Simulation summary

When AgHg2InTe3Se [Cm] is calculated with MS0, the ΔH_mix relative to AgHg2InSe4 (I-42m) and AgHg2InTe4 (I-42m) is 4.975 meV/atom. We ran r2SCAN on K2AuCuTe2 [C2/m] and found that its crystallographic density Dx is 4.580 g/cm^3, its average nearest-neighbor distance is 2.858 Å, its length of lattice vector a is 15.83 Å, its length of lattice vector b is 5.155 Å, its cell length c is 5.276 Å and its interaxial angle β in the conventional cell is 90.07 °. When Ba2CdO3 [Immm] is calculated with HSE06, the calculated smallest valence-to-conduction band gap at the same k-point is 1.824 eV and the hole effective mass (harmonic mean over directions) is 1.208 m_e. When MgSc2CSb [P4/mmm] is calculated with SevenNet-0 (machine-learned potential), the B0 is 92 GPa. When SnSi5C2 [Amm2] is calculated with HSE06, the calculated energy gap is 0.00 eV. We ran HISS on Zn2Cu [P4/nmm] (-3.6% biaxial strain in the (001) plane, other dimensions held) and found that its calculated energy gap is 0.00 eV. We ran vdW-DF3-opt1 on MgHfIrAl [F-43m] and found that its formation energy is -0.63 eV/atom. We ran PET-MAD-S 1.6 (machine-learned potential) on PbMg2ZnSe4 [Pm] and found that its Voigt–Reuss–Hill shear modulus is 13.99 GPa, its polycrystalline Young's modulus (Hill) is 37.50 GPa, its ν (Hill average) is 0.340, its longitudinal wave velocity of the polycrystalline aggregate is 3.449 km s⁻¹, its transverse sound velocity vt of the polycrystalline aggregate is 1.698 km s⁻¹ and its θD from elastic constants is 188.7 K.